With DD-PBE0 + transition-state theory with r2SCAN prefactors, we obtain for oxygen vacancy in amorphous In–Ga–Zn–O (In:Ga:Zn = 3:1:1) (168-atom supercell, sample 4) (remark: a learned potential made the glass; not checked against measurements; the highest saddle's energy is only estimated) a log D (base 10, D in cm²/s) at 100 °C with E$_F$ pinned at the CBM and trapping in the 0 charge state of -18.9, a log D (base 10, D in cm²/s) at 200 °C with E$_F$ pinned at the CBM and trapping in the 0 charge state of -15.0, a log D (base 10, D in cm²/s) at 300 °C with E$_F$ pinned at the CBM and trapping in the 0 charge state of -12.6 and a log D (base 10, D in cm²/s) at 400 °C with E$_F$ pinned at the CBM and trapping in the 0 charge state of -10.9.

Calculations on interstitial H in amorphous In-Ga-Zn oxide (In:Ga:Zn = 3:1:2) (168-atom sample no. 2) with DD-PBE0 + transition-state theory with r2SCAN prefactors (remark: a learned potential made the glass; the activation energy is too high, to judge by measurements; the highest saddle's energy is only estimated) yield a defect diffusivity at 100 °C in charge state +1, as log10(D in cm²/s) of -22.0, a defect diffusivity at 200 °C in charge state +1, as log10(D in cm²/s) of -17.6, a defect diffusivity at 300 °C in charge state +1, as log10(D in cm²/s) of -14.7 and a defect diffusivity at 400 °C in charge state +1, as log10(D in cm²/s) of -12.7.

Calculations on interstitial H in non-crystalline Ga$_2$O$_3$ (180-atom supercell, sample 4) with DD-PBE0 + transition-state theory with r2SCAN prefactors (remark: a learned potential made the glass; the activation energy is too high, to judge by measurements) yield a defect diffusivity at 100 °C in charge state +1, as log10(D in cm²/s) of -18.0, a defect diffusivity at 200 °C in charge state +1, as log10(D in cm²/s) of -14.6, a defect diffusivity at 300 °C in charge state +1, as log10(D in cm²/s) of -12.3 and a defect diffusivity at 400 °C in charge state +1, as log10(D in cm²/s) of -10.8.

Calculations on interstitial H in amorphous InGaZnO4 of low density (4.75 g/cm³) (168-atom sample no. 7) with r2SCAN + transition-state theory (remark: a learned potential made the glass; the activation energy is too high, to judge by measurements) yield a defect diffusivity at 100 °C in charge state +1, as log10(D in cm²/s) of -21.6, a defect diffusivity at 200 °C in charge state +1, as log10(D in cm²/s) of -17.2, a defect diffusivity at 300 °C in charge state +1, as log10(D in cm²/s) of -14.4 and a defect diffusivity at 400 °C in charge state +1, as log10(D in cm²/s) of -12.4.

Calculations on H interstitial in an amorphous Ga-Zn mixed oxide (Ga:Zn = 5:1 by moles of metal) (174-atom supercell, sample 8) with DD-PBE0 + transition-state theory with r2SCAN prefactors (remark: a learned potential made the glass; the activation energy is too high, to judge by measurements) yield a log D (base 10, D in cm²/s) at 100 °C with E$_F$ pinned at the CBM and trapping in the -1 charge state of -28.4, a log D (base 10, D in cm²/s) at 200 °C with E$_F$ pinned at the CBM and trapping in the -1 charge state of -22.6, a log D (base 10, D in cm²/s) at 300 °C with E$_F$ pinned at the CBM and trapping in the -1 charge state of -18.9 and a log D (base 10, D in cm²/s) at 400 °C with E$_F$ pinned at the CBM and trapping in the -1 charge state of -16.2.

Calculations on oxygen vacancy in amorphous In–Ga–Zn–O (In:Ga:Zn = 1:2:1) (171-atom supercell, sample 7) with HSE06 + transition-state theory with r2SCAN prefactors (remark: a learned potential made the glass; not checked against measurements) yield a log D (base 10, D in cm²/s) at 100 °C with E$_F$ pinned at the CBM and trapping in the 0 charge state of -25.7, a log D (base 10, D in cm²/s) at 200 °C with E$_F$ pinned at the CBM and trapping in the 0 charge state of -20.6, a log D (base 10, D in cm²/s) at 300 °C with E$_F$ pinned at the CBM and trapping in the 0 charge state of -17.4 and a log D (base 10, D in cm²/s) at 400 °C with E$_F$ pinned at the CBM and trapping in the 0 charge state of -15.1.

With r2SCAN + transition-state theory, we obtain for vacant O site in amorphous In–Ga oxide (In:Ga = 1:1) (180-atom supercell, sample 1) (remark: a learned potential made the glass; not checked against measurements) a defect diffusivity at 100 °C in charge state +2, as log10(D in cm²/s) of -19.9, a defect diffusivity at 200 °C in charge state +2, as log10(D in cm²/s) of -16.0, a defect diffusivity at 300 °C in charge state +2, as log10(D in cm²/s) of -13.5 and a defect diffusivity at 400 °C in charge state +2, as log10(D in cm²/s) of -11.8.

Calculations on vacant O site in amorphous In–Ga oxide (In:Ga = 1:2) (180-atom supercell, sample 1) with HSE06 + transition-state theory with r2SCAN prefactors (remark: a learned potential made the glass; not checked against measurements; a lower path may be missing) yield a log D (base 10, D in cm²/s) at 100 °C with E$_F$ pinned at the CBM and trapping in the 0 charge state of -18.0, a log D (base 10, D in cm²/s) at 200 °C with E$_F$ pinned at the CBM and trapping in the 0 charge state of -14.2, a log D (base 10, D in cm²/s) at 300 °C with E$_F$ pinned at the CBM and trapping in the 0 charge state of -11.7 and a log D (base 10, D in cm²/s) at 400 °C with E$_F$ pinned at the CBM and trapping in the 0 charge state of -10.0.

With DD-PBE0 + transition-state theory with r2SCAN prefactors, we obtain for vacant O site in amorphous Ga–Zn oxide (Ga:Zn = 2:1) (mean over samples) (remark: a learned potential made the glass; not checked against measurements) a log D (base 10, D in cm²/s) at 100 °C with E$_F$ pinned at the CBM and trapping in the 0 charge state of -45.3, a log D (base 10, D in cm²/s) at 200 °C with E$_F$ pinned at the CBM and trapping in the 0 charge state of -35.9, a log D (base 10, D in cm²/s) at 300 °C with E$_F$ pinned at the CBM and trapping in the 0 charge state of -29.7 and a log D (base 10, D in cm²/s) at 400 °C with E$_F$ pinned at the CBM and trapping in the 0 charge state of -25.4.

Calculations on vacant O site in amorphous Ga–Zn oxide (Ga:Zn = 1:5) (150-atom supercell, sample 3) with r2SCAN + transition-state theory (remark: a learned potential made the glass; not checked against measurements) yield a defect diffusivity at 100 °C in charge state +2, as log10(D in cm²/s) of -24.6, a defect diffusivity at 200 °C in charge state +2, as log10(D in cm²/s) of -19.8, a defect diffusivity at 300 °C in charge state +2, as log10(D in cm²/s) of -16.7 and a defect diffusivity at 400 °C in charge state +2, as log10(D in cm²/s) of -14.5.

Calculations on oxygen vacancy in amorphous In–Ga–Zn–O (In:Ga:Zn = 1:4:1) (174-atom supercell, sample 3) with HISS + transition-state theory with r2SCAN prefactors (remark: a learned potential made the glass; not checked against measurements) yield a defect diffusivity at 100 °C in charge state +2, as log10(D in cm²/s) of -22.1, a defect diffusivity at 200 °C in charge state +2, as log10(D in cm²/s) of -17.7, a defect diffusivity at 300 °C in charge state +2, as log10(D in cm²/s) of -14.9 and a defect diffusivity at 400 °C in charge state +2, as log10(D in cm²/s) of -12.9.

Calculations on hydrogen interstitial defect in amorphous In-Ga-Zn oxide of metal composition In:Ga:Zn = 3:2:1 (mean over samples) with HSE06 + transition-state theory with r2SCAN prefactors (remark: a learned potential made the glass; the activation energy is too high, to judge by measurements) yield a defect diffusivity at 100 °C in charge state +1, as log10(D in cm²/s) of -17.4, a defect diffusivity at 200 °C in charge state +1, as log10(D in cm²/s) of -14.0, a defect diffusivity at 300 °C in charge state +1, as log10(D in cm²/s) of -11.8 and a defect diffusivity at 400 °C in charge state +1, as log10(D in cm²/s) of -10.2.

Calculations on H interstitial in an amorphous In-Zn mixed oxide (In:Zn = 5:1 by moles of metal) (174-atom supercell, sample 2) with r2SCAN + transition-state theory (remark: a learned potential made the glass; the activation energy is too high, to judge by measurements) yield a defect diffusivity at 100 °C in charge state +1, as log10(D in cm²/s) of -14.5, a defect diffusivity at 200 °C in charge state +1, as log10(D in cm²/s) of -11.8, a defect diffusivity at 300 °C in charge state +1, as log10(D in cm²/s) of -10.1 and a defect diffusivity at 400 °C in charge state +1, as log10(D in cm²/s) of -8.9.

Calculations on an O vacancy in amorphous In-Ga-Zn oxide (In:Ga:Zn = 2:3:1) (174-atom sample no. 1) with DD-PBE0 + transition-state theory with r2SCAN prefactors (remark: a learned potential made the glass; not checked against measurements) yield a log D (base 10, D in cm²/s) at 100 °C with E$_F$ pinned at the CBM and trapping in the 0 charge state of -28.7, a log D (base 10, D in cm²/s) at 200 °C with E$_F$ pinned at the CBM and trapping in the 0 charge state of -22.8, a log D (base 10, D in cm²/s) at 300 °C with E$_F$ pinned at the CBM and trapping in the 0 charge state of -18.9 and a log D (base 10, D in cm²/s) at 400 °C with E$_F$ pinned at the CBM and trapping in the 0 charge state of -16.2.

With DD-PBE0 + transition-state theory with r2SCAN prefactors, we obtain for interstitial H in amorphous In-Ga-Zn oxide (In:Ga:Zn = 5:1:6) (162-atom sample no. 1) (remark: a learned potential made the glass; the activation energy is too high, to judge by measurements) a defect diffusivity at 100 °C in charge state +1, as log10(D in cm²/s) of -16.1, a defect diffusivity at 200 °C in charge state +1, as log10(D in cm²/s) of -12.9, a defect diffusivity at 300 °C in charge state +1, as log10(D in cm²/s) of -10.9 and a defect diffusivity at 400 °C in charge state +1, as log10(D in cm²/s) of -9.4.

With HISS + transition-state theory with r2SCAN prefactors, we obtain for interstitial H in amorphous In-Ga-Zn oxide (In:Ga:Zn = 10:1:1) (mean over samples) (remark: a learned potential made the glass; the activation energy is too high, to judge by measurements) a defect diffusivity at 100 °C in charge state +1, as log10(D in cm²/s) of -22.6, a defect diffusivity at 200 °C in charge state +1, as log10(D in cm²/s) of -17.9, a defect diffusivity at 300 °C in charge state +1, as log10(D in cm²/s) of -14.9 and a defect diffusivity at 400 °C in charge state +1, as log10(D in cm²/s) of -12.8.